DFT results

With PBEsol, we obtain for a sheet of ordered MoS0.5Se1.5 (uniaxially strained in-plane by -1%, normal to a shortest lattice vector) (remark: doubtful) an electron affinity of 3.71 eV. With PBE, we obtain for a sheet of calcium tin oxide (CaSnO2) an electron affinity of 1.97 eV. With HSE06@PBE, we obtain for a sheet of GaTe (-1% biaxial strain in its plane) an electron affinity of 3.48 eV. With PBEsol, we obtain for a sheet of MoS2 an electron affinity of 4.12 eV. With r²SCAN, we obtain for a sheet of cadmium tin oxide (CdSn3O4) (remark: doubtful) an electron affinity of 3.51 eV. Calculations on a sheet of lead sulfide with PBEsol (remark: doubtful) yield an electron affinity of 4.60 eV. Calculations on a sheet of boron antimonide with HSEsol yield an electron affinity of 4.21 eV. With PBE+D3, we obtain for a sheet of Sn3S4Se2 an electron affinity of 5.15 eV.